## low-density a-InGaZnO4 (ρ = 4.75 g/cm³), H atom (neighbours In at 1.72 Å (which has 4 O); nearest O at 2.83 and 2.94 Å) at interstitial H (charge -1; as H on metal; nearest metals In at 1.7 Å, Zn at 3.2 Å, Ga at 3.4 Å, Ga at 3.7 Å and Zn at 3.8 Å)
LAK on r2SCAN geometries results
remark: such values missed their lab check, which had only other elements; a learned potential made the glass; usually not the lowest form at this charge
²H quadrupolar coupling constant (C_Q): 0.063 MHz
electric-field-gradient (EFG) asymmetry η: 0.06

## a-In–Ga–Zn–O with cation ratio In:Ga:Zn = 1:2:1, H atom (of a hydroxyl; nearest O at 0.969 and 2.30 Å; its O has Ga at 2.05 Å (which has 5 O), In at 2.15 Å (3 O)) at interstitial H (charge -1; as a hydroxyl; nearest metals Ga at 2.4 Å, In at 2.5 Å, Ga at 3.0 Å, In at 3.3 Å and Ga at 3.3 Å)
DFT (r2SCAN) results
remark: such values missed their lab check, which had only other elements; a learned potential made the glass; metals trap two of the electrons, and in HSE06 such forms are almost never as stable as charge +1; includes a lasting rearrangement of the glass
²H quadrupolar coupling constant (C_Q): 0.292 MHz
electric-field-gradient (EFG) asymmetry η: 0.06

## amorphous In-Ga-Zn oxide (In:Ga:Zn = 3:1:2), H atom (neighbours Zn at 1.65 Å (which has 3 O), Zn at 1.72 Å (4 O); nearest O at 2.67 and 2.70 Å) at interstitial H (charge -1; as H on metal; nearest metals Zn at 1.7 Å, Zn at 1.7 Å, In at 3.0 Å, In at 3.2 Å and Ga at 3.3 Å)
LAK on r2SCAN geometries results
remark: such values missed their lab check, which had only other elements; a learned potential made the glass; the structure isn't a minimum in HSE06; usually not the lowest form at this charge; includes a lasting rearrangement of the glass
²H quadrupolar coupling constant (C_Q): 0.071 MHz
electric-field-gradient (EFG) asymmetry η: 0.27

## a-InZnO (In:Zn = 1:3), H atom (neighbours Zn at 1.65 Å (which has 4 O), Zn at 1.68 Å (3 O); nearest O at 2.53 and 2.75 Å) at an O vacancy holding one H (charge -1; as H on metal; the missing O was bonded to 4 Zn; nearest metals Zn at 1.3 Å, Zn at 1.7 Å, Zn at 1.7 Å, Zn at 2.8 Å and In at 3.3 Å)
LAK on r2SCAN geometries results
remark: such values missed their lab check, which had only other elements; a learned potential made the glass; it may ionize in a larger cell; metals trap two of the electrons, and in HSE06 such forms are almost never as stable as charge +1; includes a lasting rearrangement of the glass
²H quadrupolar coupling constant (C_Q): 0.066 MHz
electric-field-gradient (EFG) asymmetry η: 0.43

## a-In–Ga–Zn–O with cation ratio In:Ga:Zn = 1:3:2, H atom (neighbours Zn at 1.58 Å (which has 4 O); nearest O at 2.56 and 2.56 Å) at interstitial H (charge -1; as H on metal; nearest metals Zn at 1.6 Å, Ga at 2.2 Å, Zn at 2.7 Å, Ga at 2.9 Å and In at 3.0 Å)
DFT (r2SCAN) results
remark: such values missed their lab check, which had only other elements; a learned potential made the glass; usually not the lowest form at this charge
²H quadrupolar coupling constant (C_Q): 0.069 MHz
electric-field-gradient (EFG) asymmetry η: 0.07

## a-InGaO (In:Ga = 1:5), H atom (neighbours Ga at 1.63 Å (which has 3 O), Ga at 1.75 Å (4 O); nearest O at 2.43 and 2.67 Å) at an O vacancy holding one H (charge +1; as H on metal; the missing O was bonded to 3 Ga; nearest metals Ga at 1.8 Å, Ga at 1.8 Å, Ga at 2.2 Å, Ga at 3.5 Å and Ga at 3.9 Å)
DFT (r2SCAN) results
remark: such values missed their lab check, which had only other elements; a learned potential made the glass
²H quadrupolar coupling constant (C_Q): 0.074 MHz
electric-field-gradient (EFG) asymmetry η: 0.42

## a-InGaO (In:Ga = 1:2), H atom (neighbours Ga at 1.67 Å (which has 4 O), Ga at 1.83 Å (5 O); nearest O at 2.29 and 2.42 Å; H at 2.23 Å) at an O vacancy holding two H (charge 0; as two H on metals; the missing O was bonded to 4 Ga; nearest metals Ga at 1.6 Å, Ga at 2.1 Å, Ga at 2.3 Å, Ga at 2.3 Å and Ga at 3.2 Å)
LAK on r2SCAN geometries results
remark: such values missed their lab check, which had only other elements; a learned potential made the glass
²H quadrupolar coupling constant (C_Q): 0.076 MHz
electric-field-gradient (EFG) asymmetry η: 0.08

## a-In–Ga–Zn–O with cation ratio In:Ga:Zn = 1:3:6, H atom (of a hydroxyl; nearest O at 0.974 and 2.25 Å; its O has Zn at 1.97 Å (which has 4 O), Zn at 2.18 Å (4 O), In at 2.20 Å (6 O)) at interstitial H (charge -1; as a hydroxyl; nearest metals Zn at 2.5 Å, Zn at 2.6 Å, In at 2.7 Å, Ga at 3.0 Å and Zn at 3.0 Å)
HSE06 on r2SCAN geometries results
remark: such values missed their lab check, which had only other elements; a learned potential made the glass; it may ionize in a larger cell; metals trap two of the electrons, and in HSE06 such forms are almost never as stable as charge +1; includes a lasting rearrangement of the glass
²H quadrupolar coupling constant (C_Q): 0.277 MHz
electric-field-gradient (EFG) asymmetry η: 0.06

## amorphous In-Ga-Zn oxide (In:Ga:Zn = 5:1:6), H atom (neighbours Ga at 1.67 Å (which has 3 O), In at 1.87 Å (4 O); nearest O at 2.72 and 2.73 Å) at an O vacancy holding two H (charge +2; as one H on metal and a hydroxyl; the missing O was bonded to 2 In and 1 Ga; nearest metals Ga at 1.7 Å, In at 2.1 Å, Zn at 3.2 Å, In at 3.3 Å and Zn at 3.4 Å)
DFT (r2SCAN) results
remark: such values missed their lab check, which had only other elements; a learned potential made the glass
²H quadrupolar coupling constant (C_Q): 0.070 MHz
electric-field-gradient (EFG) asymmetry η: 0.33

## a-InZnO (In:Zn = 1:1), H atom (neighbours In at 1.86 Å (which has 5 O), In at 2.21 Å (4 O); nearest O at 2.59 and 2.79 Å) at an O vacancy holding one H (charge +1; as H on metal; the missing O was bonded to 4 In; nearest metals In at 2.1 Å, In at 2.2 Å, In at 2.8 Å, Zn at 3.2 Å and In at 3.2 Å)
DFT (r2SCAN) results
remark: such values missed their lab check, which had only other elements; a learned potential made the glass; includes a lasting rearrangement of the glass
²H quadrupolar coupling constant (C_Q): 0.035 MHz
electric-field-gradient (EFG) asymmetry η: 0.50

## a-In–Ga–Zn–O with cation ratio In:Ga:Zn = 2:2:1, H atom (of a hydroxyl; nearest O at 0.978 and 2.04 Å; its O has Ga at 1.87 Å (which has 4 O), In at 2.21 Å (5 O)) at interstitial H (charge -1; as a hydroxyl; nearest metals Ga at 2.5 Å, In at 2.7 Å, Ga at 3.2 Å, In at 3.2 Å and Ga at 3.5 Å)
LAK on r2SCAN geometries results
remark: such values missed their lab check, which had only other elements; a learned potential made the glass; it may ionize in a larger cell; metals trap two of the electrons, and in HSE06 such forms are almost never as stable as charge +1; includes a lasting rearrangement of the glass
²H quadrupolar coupling constant (C_Q): 0.260 MHz
electric-field-gradient (EFG) asymmetry η: 0.06

## a-In–Ga–Zn–O with cation ratio In:Ga:Zn = 2:3:1, H atom (neighbours Ga at 1.54 Å (which has 3 O); nearest O at 2.48 and 2.61 Å) at an O vacancy holding one H (charge -1; as H on metal; the missing O was bonded to 1 In and 2 Ga; nearest metals Ga at 1.8 Å, Ga at 1.8 Å, In at 2.1 Å, Ga at 3.6 Å and Ga at 3.6 Å)
DFT (r2SCAN) results
remark: such values missed their lab check, which had only other elements; a learned potential made the glass; it may ionize in a larger cell; metals trap two of the electrons, and in HSE06 such forms are almost never as stable as charge +1
²H quadrupolar coupling constant (C_Q): 0.080 MHz
electric-field-gradient (EFG) asymmetry η: 0.11

## a-In–Ga–Zn–O with cation ratio In:Ga:Zn = 4:2:3, H atom (neighbours Ga at 1.64 Å (which has 3 O), Ga at 1.98 Å (4 O); nearest O at 2.37 and 2.60 Å) at an O vacancy holding one H (charge +1; as H on metal; the missing O was bonded to 2 In and 2 Ga; nearest metals Ga at 1.8 Å, Ga at 2.1 Å, In at 2.5 Å, In at 2.5 Å and Zn at 3.2 Å)
DFT (r2SCAN) results
remark: such values missed their lab check, which had only other elements; a learned potential made the glass
²H quadrupolar coupling constant (C_Q): 0.061 MHz
electric-field-gradient (EFG) asymmetry η: 0.17

## a-Ga2O3, H atom (of a hydroxyl; nearest O at 0.975 and 1.89 Å; its O has Ga at 1.95 Å (which has 5 O), Ga at 1.96 Å (5 O)) at interstitial H (charge +1; as a hydroxyl; nearest metals Ga at 2.3 Å, Ga at 2.4 Å, Ga at 2.5 Å, Ga at 2.7 Å and Ga at 3.1 Å)
LAK on r2SCAN geometries results
remark: such values missed their lab check, which had only other elements; a learned potential made the glass
²H quadrupolar coupling constant (C_Q): 0.255 MHz
electric-field-gradient (EFG) asymmetry η: 0.10

## amorphous In-Ga oxide (In:Ga = 3:1), H atom (neighbours In at 1.77 Å (which has 4 O), In at 2.05 Å (5 O); nearest O at 2.62 and 2.76 Å) at interstitial H (charge -1; as H on metal; nearest metals In at 1.8 Å, In at 2.0 Å, Ga at 3.3 Å, Ga at 3.4 Å and Ga at 3.5 Å)
DFT (r2SCAN) results
remark: such values missed their lab check, which had only other elements; a learned potential made the glass; usually not the lowest form at this charge; includes a lasting rearrangement of the glass
²H quadrupolar coupling constant (C_Q): 0.055 MHz
electric-field-gradient (EFG) asymmetry η: 0.44

## a-InGaO (In:Ga = 2:1), H atom (of a hydroxyl; nearest O at 1.006 and 1.70 Å; its O has Ga at 1.97 Å (which has 4 O), In at 2.32 Å (4 O), In at 2.41 Å (6 O)) at interstitial H (charge -1; as a hydroxyl; nearest metals Ga at 2.4 Å, In at 2.4 Å, Ga at 2.4 Å, In at 2.7 Å and Ga at 2.7 Å)
HSE06 on r2SCAN geometries results
remark: such values missed their lab check, which had only other elements; a learned potential made the glass; the structure isn't a minimum in HSE06; metals trap two of the electrons, and in HSE06 such forms are almost never as stable as charge +1
²H quadrupolar coupling constant (C_Q): 0.181 MHz
electric-field-gradient (EFG) asymmetry η: 0.07

## a-In–Ga–Zn–O with cation ratio In:Ga:Zn = 2:1:3, H atom (of a hydroxyl; nearest O at 0.974 and 2.93 Å; its O has Zn at 2.23 Å (which has 4 O), Zn at 2.28 Å (5 O), In at 2.35 Å (6 O), In at 2.44 Å (6 O)) at interstitial H (charge -1; as a hydroxyl; nearest metals Zn at 2.5 Å, Zn at 2.6 Å, In at 2.7 Å, In at 2.9 Å and Zn at 2.9 Å)
HSE06 on r2SCAN geometries results
remark: such values missed their lab check, which had only other elements; a learned potential made the glass; it may ionize in a larger cell; metals trap two of the electrons, and in HSE06 such forms are almost never as stable as charge +1
²H quadrupolar coupling constant (C_Q): 0.284 MHz
electric-field-gradient (EFG) asymmetry η: 0.02

## a-In–Ga–Zn–O with cation ratio In:Ga:Zn = 1:1:2, H atom (of a hydroxyl; nearest O at 0.991 and 1.62 Å; its O has Zn at 1.93 Å (which has 4 O), Ga at 1.99 Å (5 O)) at interstitial H (charge -1; as a hydroxyl; nearest metals Zn at 2.3 Å, Zn at 2.3 Å, Ga at 2.5 Å, Ga at 2.8 Å and In at 3.0 Å)
DFT (r2SCAN) results
remark: such values missed their lab check, which had only other elements; a learned potential made the glass; metals trap two of the electrons, and in HSE06 such forms are almost never as stable as charge +1
²H quadrupolar coupling constant (C_Q): 0.207 MHz
electric-field-gradient (EFG) asymmetry η: 0.05

## a-GaZnO (Ga:Zn = 1:2), H atom (neighbours Ga at 1.68 Å (which has 3 O), Zn at 1.71 Å (3 O); nearest O at 2.71 and 2.84 Å) at an O vacancy holding one H (charge -1; as H on metal; the missing O was bonded to 2 Ga and 1 Zn; nearest metals Zn at 1.6 Å, Ga at 1.8 Å, Zn at 3.0 Å, Ga at 3.2 Å and Zn at 3.3 Å)
LAK on r2SCAN geometries results
remark: such values missed their lab check, which had only other elements; a learned potential made the glass; metals trap two of the electrons, and in HSE06 such forms are almost never as stable as charge +1
²H quadrupolar coupling constant (C_Q): 0.083 MHz
electric-field-gradient (EFG) asymmetry η: 0.13

## a-GaZnO (Ga:Zn = 5:1), H atom (neighbours Ga at 1.55 Å (which has 4 O); nearest O at 2.36 and 2.46 Å) at interstitial H (charge -1; as H on metal; nearest metals Ga at 1.6 Å, Ga at 2.4 Å, Ga at 2.9 Å, Ga at 3.0 Å and Zn at 3.1 Å)
DFT (r2SCAN) results
remark: such values missed their lab check, which had only other elements; a learned potential made the glass; usually not the lowest form at this charge
²H quadrupolar coupling constant (C_Q): 0.080 MHz
electric-field-gradient (EFG) asymmetry η: 0.11

## a-InZnO (In:Zn = 5:1), H atom (neighbours In at 1.83 Å (which has 4 O), In at 2.31 Å (5 O); nearest O at 2.67 and 2.77 Å) at an O vacancy holding one H (charge +1; as H on metal; the missing O was bonded to 3 In and 1 Zn; nearest metals In at 2.0 Å, Zn at 2.5 Å, In at 2.6 Å, In at 2.8 Å and In at 3.0 Å)
DFT (r2SCAN) results
remark: such values missed their lab check, which had only other elements; a learned potential made the glass
²H quadrupolar coupling constant (C_Q): 0.040 MHz
electric-field-gradient (EFG) asymmetry η: 0.48

## a-In–Ga–Zn–O with cation ratio In:Ga:Zn = 2:1:1, H atom (neighbours Zn at 1.74 Å (which has 3 O), In at 1.94 Å (4 O), In at 2.41 Å (4 O); nearest O at 2.76 and 2.91 Å) at an O vacancy holding one H (charge +1; as H on metal; the missing O was bonded to 3 In and 1 Zn; nearest metals Zn at 1.9 Å, In at 2.1 Å, In at 2.5 Å, In at 2.6 Å and Zn at 3.5 Å)
DFT (r2SCAN) results
remark: such values missed their lab check, which had only other elements; a learned potential made the glass
²H quadrupolar coupling constant (C_Q): 0.035 MHz
electric-field-gradient (EFG) asymmetry η: 0.62

## amorphous In-Ga-Zn oxide (In:Ga:Zn = 10:1:1), H atom (neighbours In at 1.80 Å (which has 4 O), In at 1.99 Å (5 O); nearest O at 2.45 and 2.56 Å) at an O vacancy holding one H (charge -1; as H on metal; the missing O was bonded to 4 In; nearest metals In at 2.2 Å, In at 2.4 Å, In at 2.5 Å, In at 2.6 Å and In at 2.6 Å)
LAK on r2SCAN geometries results
remark: such values missed their lab check, which had only other elements; a learned potential made the glass; it may ionize in a larger cell; metals trap two of the electrons, and in HSE06 such forms are almost never as stable as charge +1
²H quadrupolar coupling constant (C_Q): 0.065 MHz
electric-field-gradient (EFG) asymmetry η: 0.28

## a-In2O3, H atom (of a hydroxyl; nearest O at 0.983 and 1.99 Å; its O has In at 2.10 Å (which has 4 O), In at 2.13 Å (5 O)) at interstitial H (charge +1; as a hydroxyl; nearest metals In at 2.7 Å, In at 2.8 Å, In at 3.1 Å, In at 3.2 Å and In at 3.2 Å)
DFT (r2SCAN) results
remark: such values missed their lab check, which had only other elements; a learned potential made the glass; includes a lasting rearrangement of the glass
²H quadrupolar coupling constant (C_Q): 0.241 MHz
electric-field-gradient (EFG) asymmetry η: 0.08